1. K2H2VOF5 (C2/c), neutral V vacancy, 44-atom cell: r²SCAN+D3(BJ) (remark: doubtful) theoretical widest gap near the Fermi level 1.243 eV
2. Mg2Cd3Se2Te3 (I-4m2): PBEsol+D3(BJ) theoretical widest gap near the Fermi level 1.041 eV, theoretical gap between filled and empty levels 1.041 eV